Computed values

According to HSE06, Ti3Ni2Pt2As4 [Pm] has a calculated bandgap energy of 0.00 eV.
According to HSE06, Cs2HgMnBr6 [Fm-3m] has a calculated bandgap energy of 0.86 eV.
At the r2SCAN level, hexagonal RbMgF3 [P63/mmc] shows a calculated bandgap energy of 8.00 eV.
At the HSE06 level, Th2CF2 [P-3m1] shows a calculated bandgap energy of 0.00 eV.
According to r²SCAN+U, Ra2AmWO6 [Fm-3m] has a calculated bandgap energy of 0.00 eV.
According to HSE06, Sr2InRuO6 [Fm-3m] has a calculated bandgap energy of 2.49 eV.
At the r2SCAN level, CuAu6Zn3 [P21/m] shows a calculated bandgap energy of 0.00 eV.
According to HSE06, KGaTi2O6 [C2/c] has a calculated bandgap energy of 5.16 eV.
According to HSE06, Cs2La2PaS6 [C2/m] has a calculated bandgap energy of 1.99 eV.
At the HSE06 level, CrTe2 [C2/m] shows a calculated bandgap energy of 0.00 eV.
At the HSE06 level, K2PbS2 [P21/c] shows a calculated bandgap energy of 2.04 eV.
According to HSE06, KNaCeBr6 [P42nm] has a calculated bandgap energy of 2.31 eV.
According to HSE06, K2YbCuCl6 [Fm-3m] has a calculated bandgap energy of 1.30 eV.
According to r2SCAN, CsNa4Hg3F12 [Im-3] has a calculated bandgap energy of 0.00 eV.
According to HSE06, TlAuCl3 [C2/m] has a calculated bandgap energy of 1.74 eV.
At the r2SCAN level, Sr2Ga2Ge3 [Cmcm] shows a calculated bandgap energy of 0.00 eV.
According to HSE06, TlMnCl4 [Cccm] has a calculated bandgap energy of 1.43 eV.
According to HSE06, KYMgSe3 [Cmcm] has a calculated bandgap energy of 3.27 eV.
At the r2SCAN level, KTl3F6 [P21/c] shows a calculated bandgap energy of 3.47 eV.
According to HSE06, Fe3Al5O12 [C2/m] has a calculated bandgap energy of 3.66 eV.
At the HSE06 level, Gd3Sc5O12 [Ia-3d] shows a calculated bandgap energy of 5.54 eV.
At the r2SCAN level, Ni4RhCu4 [I4/mmm] shows a calculated bandgap energy of 0.00 eV.
At the r²SCAN+rVV10 level, Rb3LiU3S8 [R-3m] shows a calculated bandgap energy of 0.51 eV.
At the r²SCAN+rVV10 level, SrGe2As2 [P42mc] shows a calculated bandgap energy of 0.22 eV.
According to r²SCAN+rVV10, BaSrAuAl [R3m] has a calculated bandgap energy of 0.00 eV.
At the HSE06 level, Am6MoO12 [R-3] shows a calculated bandgap energy of 1.08 eV.
At the HSE06 level, Cu2MnZr8(PO4)12 [P-1] shows a calculated bandgap energy of 3.85 eV.
According to r2SCAN, Mg2Co3Si [P63/mmc] has a calculated bandgap energy of 0.00 eV.
According to HSE06, SrAl2SiO6 [C2/c] has a calculated bandgap energy of 5.67 eV.
According to r2SCAN, Ba3In2(HPO3)6 [R-3] has a calculated bandgap energy of 5.83 eV.
At the HSE06 level, CsBe2(HPO4)(PO4) [P-1] shows a calculated bandgap energy of 7.56 eV.
According to HSE06, Tl3U3TiS8 [R-3m] has a calculated bandgap energy of 0.00 eV.